Relaxed structures from a DFT study of Al on Ga's site near the interface of pseudomorphic Al0.25Ga0.75N on GaN(0001)

They can include metastable forms and reference structures, such as a clean host or a free molecule. Learned potentials proposed many of the starting structures, and made any amorphous part.

A periodic cell (Al21Ga139N160, charge +2), relaxed in r2SCAN:
320
Lattice="12.7344 0 0 0 11.0283 0 0 0 25.7721" pbc="T T T"
N 0.001 1.84 0.712
N 3.184 1.838 0.668
N 6.368 1.84 0.712
N 9.552 1.838 0.668
N 1.591 4.594 0.712
N 4.777 4.594 0.712
N 7.958 4.594 0.712
N 11.145 4.594 0.712
N 0.001 7.352 0.668
N 3.184 7.354 0.712
N 6.368 7.352 0.668
N 9.551 7.354 0.712
N 1.594 10.108 0.712
N 4.774 10.108 0.712
N 7.961 10.108 0.712
N 11.141 10.108 0.712
Ga 1.599 0.922 1.334
Ga 4.772 0.922 1.334
Ga 7.966 0.922 1.335
Ga 11.14 0.922 1.334
Ga 0.003 3.676 1.346
Ga 3.186 3.67 1.334
Ga 6.37 3.676 1.346
Ga 9.553 3.67 1.334
Ga 1.589 6.436 1.335
Ga 4.783 6.436 1.334
Ga 7.956 6.436 1.334
Ga 11.15 6.436 1.335
Ga 0.002 9.184 1.334
Ga 3.186 9.19 1.346
Ga 6.369 9.184 1.334
Ga 9.553 9.19 1.346
N 1.592 0.921 3.292
N 4.772 0.921 3.293
N 7.959 0.921 3.293
N 11.139 0.921 3.293
N 3.182 3.675 3.292
N 6.365 3.677 3.3
N 9.55 3.674 3.293
N 12.733 3.677 3.3
N 1.589 6.435 3.293
N 4.776 6.435 3.293
N 7.956 6.435 3.293
N 11.143 6.435 3.293
N 3.182 9.191 3.3
N 6.365 9.189 3.293
N 9.55 9.191 3.3
N 12.733 9.189 3.293
Ga 3.18 1.839 3.935
Ga 6.363 1.837 3.932
Ga 9.548 1.838 3.935
Ga 12.731 1.838 3.931
Ga 1.589 4.596 3.933
Ga 4.771 4.596 3.932
Ga 7.957 4.596 3.931
Ga 11.139 4.596 3.932
Ga 3.18 7.352 3.932
Ga 6.364 7.353 3.934
Ga 9.548 7.352 3.931
Ga 12.731 7.353 3.935
Ga 1.588 10.11 3.931
Ga 4.772 10.111 3.932
Ga 7.955 10.11 3.931
Ga 11.141 10.111 3.933
N 0 1.838 5.885
N 3.183 1.839 5.887
N 6.367 1.838 5.887
N 9.552 1.838 5.888
N 1.592 4.595 5.887
N 4.774 4.596 5.886
N 7.959 4.596 5.886
N 11.143 4.596 5.886
N 0 7.354 5.888
N 3.184 7.354 5.886
N 6.367 7.353 5.887
N 9.551 7.352 5.886
N 1.591 10.11 5.885
N 4.775 10.111 5.887
N 7.959 10.11 5.886
N 11.144 10.111 5.888
Ga 1.593 0.919 6.527
Ga 4.776 0.92 6.53
Ga 7.961 0.919 6.528
Ga 11.147 0.92 6.53
Ga 0.002 3.675 6.53
Ga 3.185 3.675 6.53
Ga 6.369 3.676 6.527
Ga 9.553 3.677 6.527
Ga 1.594 6.433 6.527
Ga 4.777 6.433 6.527
Ga 7.961 6.433 6.527
Ga 11.145 6.433 6.528
Ga 0.004 9.192 6.53
Ga 3.184 9.192 6.53
Ga 6.369 9.191 6.527
Ga 9.553 9.191 6.527
N 1.59 0.92 8.475
N 4.771 0.922 8.482
N 7.957 0.92 8.479
N 11.144 0.922 8.482
N -0.001 3.674 8.484
N 3.182 3.674 8.481
N 6.365 3.677 8.48
N 9.549 3.678 8.478
N 1.59 6.434 8.477
N 4.772 6.434 8.478
N 7.958 6.434 8.477
N 11.142 6.434 8.478
N 0.001 9.194 8.482
N 3.179 9.194 8.484
N 6.365 9.191 8.477
N 9.55 9.191 8.479
Ga 0.001 1.835 9.132
Ga 3.176 1.837 9.13
Ga 6.363 1.838 9.123
Ga 9.549 1.839 9.121
Ga 1.59 4.597 9.123
Ga 4.77 4.596 9.123
Ga 7.957 4.597 9.122
Ga 11.139 4.596 9.123
Ga 3.179 7.353 9.123
Ga 6.363 7.353 9.12
Ga 9.548 7.352 9.122
Ga 12.732 7.354 9.12
Ga 1.588 10.116 9.132
Ga 4.773 10.111 9.123
Ga 7.955 10.111 9.122
Ga 11.141 10.111 9.123
N 0.039 1.814 11.088
N 3.144 1.816 11.083
N 6.361 1.836 11.072
N 9.555 1.838 11.067
N 1.593 4.599 11.071
N 4.767 4.593 11.072
N 7.96 4.596 11.072
N 11.144 4.594 11.072
N 9.551 7.349 11.072
N 0.002 7.36 11.067
N 3.18 7.356 11.072
N 6.365 7.352 11.066
N 4.777 10.111 11.071
N 7.956 10.111 11.072
N 11.144 10.112 11.071
N 1.589 10.157 11.088
Al 1.594 0.921 11.712
Ga 4.765 0.921 11.716
Ga 7.961 0.921 11.717
Ga 11.152 0.922 11.716
Ga 0.005 3.668 11.705
Ga 3.179 3.666 11.716
Ga 6.366 3.676 11.706
Ga 9.553 3.675 11.718
Ga 1.591 6.435 11.718
Ga 4.774 6.434 11.717
Ga 7.958 6.434 11.717
Ga 11.149 6.435 11.717
Ga 0.007 9.198 11.716
Ga 3.178 9.199 11.705
Ga 6.367 9.189 11.717
Ga 9.553 9.191 11.706
N 1.622 0.938 13.617
N -0.001 3.677 13.647
N 6.366 3.677 13.647
N 3.183 9.192 13.647
N 9.55 9.191 13.647
N 4.743 0.937 13.67
N 7.989 0.938 13.67
N 11.111 0.938 13.67
N 3.182 3.641 13.67
N 9.55 3.642 13.671
N 1.56 6.452 13.671
N 4.804 6.452 13.67
N 7.927 6.451 13.671
N 11.173 6.452 13.67
N -0.001 9.157 13.67
N 6.366 9.155 13.67
Ga 0.006 1.835 14.282
Al 3.175 1.835 14.267
Ga 6.364 1.839 14.291
Al 9.55 1.839 14.278
Ga 1.59 4.596 14.291
Ga 4.772 4.595 14.291
Ga 7.957 4.595 14.292
Ga 11.142 4.595 14.291
Al -0.001 7.354 14.278
Ga 3.181 7.354 14.291
Al 6.365 7.352 14.279
Ga 9.549 7.353 14.292
Ga 1.591 10.118 14.282
Ga 4.774 10.11 14.291
Ga 7.957 10.11 14.292
Ga 11.141 10.11 14.291
N 3.18 1.837 16.162
N 9.55 1.839 16.17
N 0.002 1.872 16.237
N 6.366 1.874 16.244
N 1.56 4.578 16.243
N 4.805 4.577 16.244
N 7.928 4.578 16.245
N 11.173 4.578 16.244
N 0 7.353 16.17
N 3.183 7.389 16.244
N 6.367 7.352 16.17
N 9.55 7.388 16.244
N 1.622 10.095 16.237
N 4.744 10.092 16.243
N 7.989 10.092 16.244
N 11.111 10.092 16.243
Ga 1.598 0.923 16.849
Ga 4.767 0.923 16.847
Ga 7.965 0.923 16.85
Ga 11.138 0.923 16.847
Al 0 3.675 16.843
Ga 3.183 3.667 16.847
Al 6.367 3.676 16.846
Ga 9.551 3.669 16.85
Ga 1.586 6.437 16.85
Ga 4.781 6.437 16.85
Ga 11.149 6.437 16.85
Ga 0.001 9.185 16.847
Al 3.182 9.192 16.843
Al 9.551 9.191 16.846
Ga 7.953 6.437 16.851
Ga 6.367 9.183 16.85
N -0.001 3.675 18.735
N 6.366 3.676 18.737
N 3.182 9.191 18.735
N 9.55 9.19 18.737
N 1.623 0.938 18.805
N 4.741 0.938 18.804
N 7.991 0.938 18.806
N 11.11 0.939 18.804
N 3.182 3.637 18.804
N 9.55 3.638 18.806
N 1.558 6.452 18.806
N 4.807 6.452 18.806
N 7.925 6.452 18.807
N 11.175 6.452 18.806
N 0 9.153 18.804
N 6.366 9.152 18.806
Al 3.182 1.838 19.408
Ga 6.365 1.844 19.408
Al 9.55 1.838 19.407
Ga 12.733 1.844 19.409
Ga 1.585 4.591 19.407
Ga 4.779 4.591 19.408
Ga 7.952 4.592 19.409
Ga 11.147 4.591 19.408
Al -0.001 7.353 19.407
Ga 3.182 7.359 19.408
Al 6.366 7.352 19.408
Ga 9.55 7.359 19.409
Ga 1.596 10.106 19.409
Ga 4.768 10.107 19.408
Ga 7.963 10.106 19.409
Ga 11.136 10.107 19.408
N 3.184 1.838 21.299
N 9.551 1.838 21.299
N 0 7.352 21.299
N 6.367 7.352 21.3
N 0 1.875 21.369
N 6.367 1.875 21.369
N 1.559 4.576 21.368
N 4.808 4.576 21.369
N 7.926 4.576 21.369
N 11.175 4.576 21.369
N 3.184 7.39 21.369
N 9.551 7.39 21.369
N 1.624 10.091 21.369
N 4.742 10.09 21.368
N 7.992 10.09 21.369
N 11.11 10.09 21.368
Ga 1.598 0.922 21.968
Ga 4.77 0.922 21.968
Ga 7.966 0.922 21.968
Ga 11.137 0.922 21.968
Al 0.001 3.676 21.97
Ga 3.184 3.669 21.968
Al 6.367 3.676 21.969
Ga 9.552 3.669 21.968
Ga 1.586 6.436 21.968
Ga 4.782 6.436 21.968
Ga 7.953 6.437 21.969
Ga 11.149 6.436 21.968
Ga 0.001 9.183 21.968
Al 3.184 9.19 21.97
Ga 6.367 9.183 21.968
Al 9.551 9.19 21.97
N 1.625 0.939 23.929
N 4.74 0.939 23.93
N 7.992 0.939 23.929
N 11.107 0.939 23.93
N 3.182 3.636 23.929
N 9.55 3.636 23.93
N -0.001 3.676 23.867
N 6.366 3.676 23.867
N 1.556 6.453 23.929
N 4.809 6.453 23.929
N 7.923 6.453 23.93
N 11.176 6.453 23.929
N -0.001 9.15 23.929
N 3.183 9.19 23.867
N 6.366 9.15 23.929
N 9.55 9.19 23.867
Al 3.182 1.838 24.536
Ga 6.365 1.842 24.526
Al 9.549 1.838 24.536
Ga 12.733 1.842 24.526
Ga 1.587 4.593 24.526
Ga 4.777 4.593 24.526
Ga 7.954 4.593 24.526
Ga 11.144 4.593 24.526
Ga 3.182 7.356 24.526
Al 6.365 7.352 24.536
Ga 9.549 7.356 24.526
Al 12.733 7.352 24.536
Ga 1.593 10.107 24.526
Ga 4.771 10.107 24.526
Ga 7.961 10.107 24.526
Ga 11.138 10.107 24.526

A periodic cell (Al21Ga139N160), relaxed in HSE06:
320
Lattice="12.7344 0 0 0 11.0283 0 0 0 25.7721" pbc="T T T"
N -0.001 1.84 0.712
N 3.183 1.838 0.668
N 6.366 1.84 0.712
N 9.55 1.838 0.668
N 1.589 4.594 0.712
N 4.776 4.594 0.712
N 7.956 4.594 0.713
N 11.143 4.594 0.713
N -0.001 7.352 0.668
N 3.182 7.354 0.713
N 6.366 7.352 0.668
N 9.55 7.355 0.713
N 1.593 10.108 0.712
N 4.772 10.108 0.712
N 7.96 10.108 0.713
N 11.14 10.108 0.712
Ga 1.595 0.922 1.336
Ga 4.769 0.922 1.336
Ga 7.963 0.922 1.336
Ga 11.137 0.922 1.336
Ga -0.001 3.676 1.349
Ga 3.182 3.671 1.336
Ga 6.366 3.676 1.349
Ga 9.55 3.671 1.336
Ga 1.586 6.436 1.337
Ga 4.779 6.436 1.336
Ga 7.953 6.436 1.336
Ga 11.146 6.436 1.336
Ga -0.001 9.185 1.336
Ga 3.183 9.19 1.349
Ga 6.366 9.185 1.336
Ga 9.55 9.19 1.349
N 1.592 0.92 3.294
N 4.772 0.92 3.294
N 7.96 0.92 3.295
N 11.139 0.92 3.294
N -0.001 3.676 3.302
N 3.182 3.674 3.294
N 6.366 3.676 3.303
N 9.55 3.674 3.295
N 1.589 6.434 3.295
N 4.776 6.434 3.295
N 7.956 6.434 3.294
N 11.143 6.434 3.294
N 3.183 9.19 3.302
N 6.366 9.188 3.295
N 9.55 9.191 3.303
N 12.733 9.188 3.294
Ga -0.001 1.837 3.931
Ga 3.183 1.838 3.934
Ga 6.366 1.837 3.932
Ga 9.55 1.838 3.935
Ga 1.592 4.595 3.932
Ga 4.773 4.596 3.932
Ga 7.959 4.596 3.931
Ga 11.141 4.596 3.932
Ga -0.001 7.353 3.935
Ga 3.183 7.352 3.932
Ga 6.366 7.352 3.934
Ga 9.55 7.351 3.931
Ga 1.59 10.11 3.931
Ga 4.775 10.11 3.932
Ga 7.957 10.11 3.931
Ga 11.143 10.11 3.932
N -0.001 1.838 5.888
N 3.183 1.838 5.889
N 6.365 1.837 5.889
N 9.55 1.838 5.891
N 1.591 4.595 5.89
N 4.773 4.595 5.889
N 7.958 4.595 5.888
N 11.142 4.595 5.889
N -0.001 7.353 5.891
N 3.182 7.353 5.889
N 6.366 7.352 5.89
N 9.55 7.352 5.888
N 1.59 10.11 5.888
N 4.774 10.11 5.89
N 7.958 10.11 5.888
N 11.143 10.11 5.89
Ga 1.59 0.919 6.524
Ga 4.773 0.92 6.527
Ga 7.957 0.919 6.525
Ga 11.143 0.92 6.527
Ga -0.001 3.675 6.527
Ga 3.182 3.675 6.527
Ga 6.366 3.676 6.525
Ga 9.55 3.677 6.525
Ga 1.591 6.433 6.525
Ga 4.773 6.433 6.525
Ga 7.958 6.433 6.524
Ga 11.142 6.433 6.525
Ga 0 9.192 6.527
Ga 3.181 9.191 6.527
Ga 6.366 9.191 6.524
Ga 9.55 9.19 6.524
N 1.59 0.919 8.477
N 4.771 0.92 8.485
N 7.957 0.919 8.481
N 11.145 0.92 8.485
N -0.001 3.673 8.487
N 3.182 3.673 8.485
N 6.366 3.676 8.483
N 9.55 3.677 8.481
N 1.591 6.433 8.48
N 4.773 6.433 8.481
N 7.958 6.433 8.48
N 11.142 6.433 8.481
N 0.002 9.193 8.484
N 3.179 9.193 8.487
N 6.366 9.191 8.48
N 9.55 9.19 8.482
Ga 0.004 1.834 9.127
Ga 3.178 1.835 9.124
Ga 6.365 1.837 9.118
Ga 9.551 1.838 9.115
Ga 1.592 4.596 9.118
Ga 4.772 4.595 9.118
Ga 7.959 4.596 9.117
Ga 11.141 4.595 9.118
Ga 0 7.354 9.115
Ga 3.182 7.352 9.118
Ga 6.366 7.352 9.115
Ga 9.55 7.351 9.117
Ga 1.59 10.116 9.127
Ga 4.776 10.11 9.118
Ga 7.957 10.11 9.117
Ga 11.143 10.11 9.118
N 0.038 1.813 11.091
N 3.143 1.816 11.085
N 6.361 1.835 11.075
N 9.555 1.837 11.07
N 1.593 4.598 11.074
N 4.766 4.593 11.075
N 7.96 4.595 11.074
N 11.145 4.593 11.075
N 9.551 7.348 11.074
N 0.002 7.359 11.069
N 3.18 7.357 11.075
N 6.365 7.35 11.069
N 4.777 10.111 11.073
N 7.956 10.11 11.074
N 11.144 10.111 11.074
N 1.589 10.157 11.09
Al 1.593 0.921 11.708
Ga 4.762 0.92 11.711
Ga 7.96 0.92 11.711
Ga 11.149 0.92 11.711
Ga 0.005 3.667 11.7
Ga 3.176 3.665 11.711
Ga 6.364 3.676 11.701
Ga 9.551 3.674 11.712
Ga 1.589 6.436 11.712
Ga 4.772 6.434 11.711
Ga 7.956 6.434 11.712
Ga 11.147 6.435 11.711
Ga 0.004 9.198 11.711
Ga 3.177 9.2 11.699
Ga 6.365 9.187 11.711
Ga 9.55 9.19 11.7
N 1.621 0.937 13.618
N -0.001 3.676 13.648
N 6.366 3.676 13.648
N 3.183 9.191 13.647
N 9.549 9.19 13.648
N 4.744 0.936 13.671
N 7.988 0.937 13.671
N 11.112 0.936 13.671
N 3.182 3.642 13.671
N 9.55 3.642 13.672
N 1.561 6.451 13.672
N 4.804 6.451 13.671
N 7.928 6.45 13.672
N 11.172 6.451 13.672
N -0.001 9.157 13.671
N 6.366 9.155 13.672
Ga 0.005 1.837 14.277
Al 3.176 1.835 14.262
Ga 6.365 1.84 14.287
Al 9.551 1.838 14.274
Ga 1.589 4.595 14.287
Ga 4.775 4.594 14.287
Ga 7.956 4.594 14.288
Ga 11.144 4.594 14.287
Al -0.001 7.354 14.274
Ga 3.182 7.355 14.288
Al 6.366 7.352 14.274
Ga 9.55 7.354 14.288
Ga 1.593 10.116 14.277
Ga 4.773 10.108 14.287
Ga 7.96 10.108 14.288
Ga 11.139 10.108 14.287
N 3.179 1.836 16.16
N 9.55 1.838 16.169
N 0.002 1.871 16.236
N 6.366 1.873 16.244
N 1.56 4.578 16.243
N 4.804 4.577 16.244
N 7.928 4.577 16.245
N 11.172 4.578 16.244
N -0.001 7.353 16.169
N 3.182 7.388 16.244
N 6.366 7.352 16.169
N 9.55 7.387 16.245
N 1.621 10.096 16.236
N 4.744 10.092 16.243
N 7.988 10.092 16.244
N 11.111 10.092 16.244
Ga 1.598 0.923 16.847
Ga 4.765 0.924 16.844
Ga 7.965 0.923 16.847
Ga 11.136 0.924 16.844
Al -0.001 3.675 16.84
Ga 3.182 3.666 16.844
Al 6.366 3.676 16.843
Ga 9.55 3.668 16.848
Ga 1.584 6.437 16.847
Ga 4.781 6.437 16.848
Ga 7.951 6.437 16.848
Ga 11.149 6.438 16.848
Ga 0 9.183 16.844
Al 3.181 9.192 16.84
Ga 6.366 9.182 16.848
Al 9.55 9.19 16.843
N 6.366 3.676 18.736
N 12.733 3.675 18.734
N 3.181 9.191 18.734
N 9.55 9.19 18.736
N 1.623 0.938 18.804
N 4.741 0.938 18.803
N 7.99 0.938 18.805
N 11.11 0.938 18.803
N 3.182 3.638 18.802
N 9.55 3.639 18.805
N 1.558 6.452 18.805
N 4.806 6.452 18.805
N 7.925 6.452 18.805
N 11.174 6.452 18.805
N 0 9.153 18.803
N 6.366 9.153 18.805
Ga -0.001 1.846 19.409
Al 3.182 1.838 19.407
Ga 6.366 1.846 19.408
Al 9.55 1.838 19.407
Ga 1.584 4.591 19.407
Ga 4.78 4.591 19.408
Ga 7.951 4.591 19.409
Ga 11.149 4.591 19.408
Al -0.001 7.353 19.407
Ga 3.182 7.361 19.408
Al 6.366 7.352 19.408
Ga 9.55 7.36 19.409
Ga 1.597 10.106 19.409
Ga 4.767 10.106 19.408
Ga 7.965 10.105 19.409
Ga 11.135 10.106 19.408
N 3.183 1.838 21.298
N 9.55 1.838 21.298
N -0.001 7.353 21.298
N 6.366 7.352 21.298
N -0.001 1.875 21.367
N 6.366 1.875 21.367
N 1.558 4.576 21.366
N 4.806 4.577 21.367
N 7.926 4.576 21.368
N 11.174 4.577 21.367
N 3.183 7.39 21.367
N 9.55 7.39 21.368
N 1.623 10.091 21.367
N 4.742 10.091 21.367
N 7.99 10.091 21.367
N 11.109 10.091 21.367
Ga 1.598 0.924 21.971
Ga 4.767 0.923 21.971
Ga 7.965 0.924 21.971
Ga 11.134 0.923 21.971
Al -0.001 3.676 21.972
Ga 3.182 3.668 21.971
Al 6.366 3.676 21.972
Ga 9.55 3.667 21.971
Ga 1.583 6.438 21.97
Ga 4.782 6.438 21.971
Ga 7.95 6.438 21.971
Ga 11.149 6.438 21.971
Ga -0.001 9.182 21.971
Al 3.182 9.19 21.972
Ga 6.366 9.182 21.971
Al 9.55 9.19 21.972
N 1.625 0.939 23.928
N 4.74 0.939 23.928
N 7.992 0.939 23.928
N 11.107 0.939 23.928
N 3.182 3.637 23.928
N 9.55 3.637 23.928
N -0.001 3.676 23.866
N 6.366 3.676 23.866
N 1.556 6.453 23.928
N 4.808 6.453 23.928
N 7.924 6.453 23.929
N 11.176 6.453 23.928
N -0.001 9.151 23.928
N 3.182 9.19 23.866
N 6.366 9.151 23.928
N 9.55 9.19 23.866
Ga -0.001 1.843 24.531
Al 3.183 1.838 24.54
Ga 6.366 1.843 24.531
Al 9.55 1.838 24.54
Ga 1.586 4.593 24.531
Ga 4.779 4.593 24.531
Ga 7.954 4.593 24.531
Ga 11.146 4.593 24.531
Al -0.001 7.352 24.54
Ga 3.182 7.357 24.531
Al 6.366 7.352 24.54
Ga 9.55 7.357 24.531
Ga 1.595 10.107 24.531
Ga 4.77 10.107 24.531
Ga 7.962 10.107 24.531
Ga 11.137 10.107 24.531

A periodic cell (Al21Ga139N160, charge -1, net moment 1 μB), relaxed in HSE06:
320
Lattice="12.7344 0 0 0 11.0283 0 0 0 25.7721" pbc="T T T"
N -0.001 1.84 0.71
N 3.183 1.838 0.665
N 6.366 1.84 0.71
N 9.55 1.837 0.665
N 1.589 4.594 0.71
N 4.776 4.593 0.71
N 7.956 4.593 0.71
N 11.143 4.593 0.71
N -0.001 7.352 0.665
N 3.182 7.354 0.71
N 6.366 7.352 0.665
N 9.55 7.354 0.71
N 1.593 10.108 0.71
N 4.772 10.108 0.71
N 7.96 10.108 0.71
N 11.139 10.108 0.71
Ga 1.596 0.921 1.336
Ga 4.769 0.921 1.336
Ga 7.963 0.921 1.337
Ga 11.136 0.921 1.336
Ga -0.001 3.676 1.35
Ga 3.182 3.67 1.336
Ga 6.366 3.675 1.35
Ga 9.55 3.67 1.336
Ga 1.586 6.435 1.337
Ga 4.779 6.435 1.337
Ga 7.953 6.435 1.336
Ga 11.146 6.435 1.337
Ga -0.001 9.184 1.336
Ga 3.182 9.19 1.35
Ga 6.366 9.184 1.337
Ga 9.55 9.19 1.35
N 1.593 0.919 3.292
N 4.773 0.919 3.292
N 7.96 0.92 3.293
N 11.14 0.919 3.292
N -0.001 3.676 3.3
N 3.182 3.673 3.292
N 6.366 3.675 3.301
N 9.55 3.673 3.293
N 1.589 6.433 3.293
N 4.776 6.433 3.293
N 7.956 6.434 3.292
N 11.144 6.433 3.293
N -0.001 9.188 3.292
N 3.183 9.19 3.3
N 6.366 9.188 3.293
N 9.55 9.19 3.301
Ga -0.001 1.836 3.932
Ga 3.183 1.837 3.935
Ga 6.366 1.836 3.933
Ga 9.55 1.837 3.936
Ga 1.592 4.595 3.933
Ga 4.773 4.595 3.933
Ga 7.959 4.595 3.932
Ga 11.141 4.595 3.933
Ga -0.001 7.352 3.936
Ga 3.183 7.351 3.933
Ga 6.366 7.352 3.935
Ga 9.55 7.35 3.932
Ga 1.59 10.109 3.932
Ga 4.775 10.109 3.933
Ga 7.957 10.109 3.932
Ga 11.143 10.109 3.933
N 3.182 1.838 5.889
N 6.365 1.837 5.889
N 9.55 1.837 5.891
N 12.733 1.837 5.888
N 1.591 4.594 5.89
N 4.773 4.594 5.889
N 7.958 4.595 5.888
N 11.142 4.594 5.889
N -0.001 7.353 5.891
N 3.182 7.352 5.889
N 6.365 7.352 5.89
N 9.55 7.351 5.888
N 1.59 10.109 5.888
N 4.774 10.109 5.89
N 7.957 10.109 5.888
N 11.142 10.11 5.89
Ga 1.59 0.918 6.525
Ga 4.773 0.919 6.529
Ga 7.957 0.918 6.527
Ga 11.143 0.919 6.529
Ga -0.001 3.674 6.529
Ga 3.182 3.674 6.529
Ga 6.366 3.676 6.526
Ga 9.55 3.676 6.526
Ga 1.591 6.432 6.526
Ga 4.773 6.432 6.526
Ga 7.958 6.432 6.526
Ga 11.141 6.432 6.526
Ga 0 9.191 6.529
Ga 3.181 9.191 6.528
Ga 6.366 9.19 6.526
Ga 9.55 9.19 6.526
N 1.591 0.918 8.479
N 4.772 0.92 8.487
N 7.958 0.919 8.483
N 11.145 0.92 8.487
N 0 3.672 8.489
N 3.182 3.672 8.487
N 6.366 3.676 8.485
N 9.55 3.676 8.483
N 1.591 6.432 8.482
N 4.773 6.432 8.483
N 7.958 6.432 8.482
N 11.143 6.432 8.483
N 0.002 9.192 8.486
N 3.18 9.192 8.489
N 6.366 9.19 8.482
N 9.55 9.19 8.484
Ga 0.004 1.833 9.129
Ga 3.178 1.835 9.126
Ga 6.365 1.836 9.12
Ga 9.551 1.838 9.117
Ga 1.592 4.596 9.12
Ga 4.772 4.594 9.12
Ga 7.959 4.595 9.119
Ga 11.141 4.594 9.12
Ga 9.55 7.35 9.119
Ga 0 7.353 9.117
Ga 3.182 7.352 9.12
Ga 6.366 7.351 9.116
Ga 1.59 10.115 9.129
Ga 4.776 10.109 9.12
Ga 7.957 10.109 9.119
Ga 11.143 10.109 9.12
N 0.038 1.812 11.095
N 3.142 1.815 11.089
N 6.36 1.834 11.078
N 9.555 1.837 11.073
N 1.593 4.598 11.077
N 4.766 4.592 11.078
N 7.96 4.594 11.077
N 11.144 4.592 11.078
N 6.364 7.35 11.072
N 9.551 7.347 11.077
N 0.002 7.359 11.073
N 3.179 7.356 11.078
N 4.777 10.11 11.077
N 7.955 10.11 11.077
N 11.143 10.11 11.077
N 1.588 10.156 11.094
Al 1.593 0.92 11.709
Ga 4.762 0.919 11.712
Ga 7.96 0.92 11.713
Ga 11.149 0.92 11.712
Ga 0.004 3.667 11.701
Ga 3.176 3.664 11.712
Ga 6.364 3.675 11.702
Ga 9.551 3.673 11.714
Ga 1.588 6.435 11.714
Ga 4.772 6.434 11.713
Ga 7.956 6.433 11.713
Ga 11.147 6.434 11.713
Ga 0.004 9.197 11.712
Ga 3.177 9.199 11.701
Ga 6.365 9.187 11.713
Ga 9.55 9.189 11.701
N 1.622 0.937 13.622
N 4.744 0.935 13.675
N 7.989 0.936 13.675
N 11.112 0.936 13.675
N 3.182 3.641 13.675
N 9.55 3.641 13.676
N 0 3.676 13.651
N 6.366 3.676 13.652
N 4.804 6.45 13.675
N 7.928 6.45 13.676
N 1.561 6.451 13.676
N 11.173 6.45 13.675
N -0.001 9.156 13.675
N 3.183 9.19 13.651
N 6.367 9.154 13.676
N 9.55 9.189 13.652
Ga 0.006 1.836 14.278
Al 3.176 1.834 14.263
Ga 6.365 1.839 14.288
Al 9.551 1.837 14.275
Ga 1.589 4.594 14.288
Ga 4.775 4.593 14.288
Ga 7.956 4.593 14.289
Ga 11.144 4.593 14.288
Al 0 7.353 14.275
Ga 3.182 7.355 14.289
Al 6.366 7.351 14.275
Ga 9.55 7.353 14.289
Ga 1.593 10.115 14.278
Ga 4.773 10.107 14.288
Ga 7.96 10.108 14.289
Ga 11.14 10.107 14.288
N 3.179 1.836 16.162
N 9.55 1.838 16.171
N 0.002 1.871 16.239
N 6.365 1.873 16.247
N 1.56 4.577 16.246
N 4.804 4.577 16.247
N 7.927 4.577 16.248
N 11.172 4.577 16.247
N -0.001 7.352 16.171
N 3.182 7.387 16.247
N 6.366 7.351 16.172
N 9.55 7.386 16.247
N 1.621 10.095 16.239
N 4.744 10.091 16.246
N 7.988 10.091 16.247
N 11.111 10.091 16.247
Ga 1.598 0.923 16.847
Ga 4.765 0.923 16.844
Ga 7.965 0.923 16.847
Ga 11.136 0.923 16.844
Al -0.001 3.674 16.841
Ga 3.182 3.665 16.844
Al 6.365 3.675 16.844
Ga 9.55 3.667 16.848
Ga 1.583 6.437 16.847
Ga 4.781 6.437 16.848
Ga 7.95 6.437 16.848
Ga 11.149 6.437 16.848
Ga 0 9.183 16.844
Al 3.181 9.191 16.841
Ga 6.366 9.181 16.848
Al 9.55 9.19 16.844
N -0.001 3.674 18.734
N 6.366 3.676 18.737
N 3.181 9.19 18.734
N 9.55 9.19 18.737
N 1.623 0.937 18.805
N 4.741 0.938 18.804
N 7.99 0.937 18.806
N 11.11 0.938 18.804
N 3.182 3.637 18.804
N 9.55 3.638 18.806
N 1.558 6.451 18.806
N 4.807 6.451 18.806
N 7.925 6.451 18.806
N 11.174 6.451 18.806
N 0 9.152 18.804
N 6.366 9.152 18.806
Ga -0.001 1.845 19.408
Al 3.182 1.837 19.407
Ga 6.366 1.845 19.408
Al 9.55 1.837 19.407
Ga 1.584 4.59 19.407
Ga 4.78 4.59 19.408
Ga 7.951 4.59 19.409
Ga 11.149 4.59 19.408
Al -0.001 7.352 19.407
Ga 3.182 7.36 19.408
Al 6.366 7.352 19.408
Ga 9.55 7.359 19.409
Ga 1.597 10.105 19.408
Ga 4.767 10.105 19.407
Ga 7.965 10.105 19.409
Ga 11.135 10.105 19.407
N 3.182 1.837 21.297
N 9.55 1.837 21.296
N -0.001 7.352 21.296
N 6.366 7.352 21.297
N -0.001 1.875 21.366
N 6.366 1.875 21.366
N 1.558 4.576 21.366
N 4.806 4.576 21.366
N 7.925 4.576 21.367
N 11.174 4.576 21.366
N 3.182 7.389 21.366
N 9.55 7.389 21.367
N 1.623 10.09 21.366
N 4.741 10.09 21.366
N 7.99 10.09 21.367
N 11.109 10.09 21.366
Ga 1.598 0.923 21.97
Ga 4.766 0.923 21.97
Ga 7.965 0.923 21.97
Ga 11.134 0.923 21.97
Al -0.001 3.675 21.971
Ga 3.182 3.667 21.97
Al 6.366 3.675 21.971
Ga 9.55 3.667 21.97
Ga 1.583 6.437 21.97
Ga 4.782 6.437 21.97
Ga 7.95 6.437 21.971
Ga 11.149 6.437 21.97
Ga -0.001 9.181 21.97
Al 3.182 9.19 21.971
Ga 6.366 9.181 21.97
Al 9.55 9.19 21.971
N 1.625 0.938 23.926
N 4.74 0.938 23.926
N 7.992 0.938 23.926
N 11.107 0.938 23.926
N 3.182 3.636 23.926
N 9.55 3.636 23.926
N -0.001 3.675 23.863
N 6.366 3.675 23.863
N 1.556 6.452 23.926
N 4.809 6.452 23.926
N 7.923 6.452 23.927
N 11.176 6.452 23.926
N -0.001 9.15 23.926
N 6.366 9.15 23.926
N 3.182 9.19 23.863
N 9.55 9.19 23.863
Ga -0.001 1.843 24.53
Al 3.183 1.837 24.539
Ga 6.366 1.843 24.53
Al 9.55 1.837 24.539
Ga 1.586 4.592 24.53
Ga 4.779 4.592 24.53
Ga 7.953 4.592 24.53
Ga 11.146 4.592 24.53
Al -0.001 7.352 24.539
Ga 3.182 7.357 24.53
Al 6.366 7.352 24.539
Ga 9.55 7.357 24.53
Ga 1.595 10.106 24.53
Ga 4.77 10.106 24.53
Ga 7.962 10.106 24.53
Ga 11.137 10.106 24.53
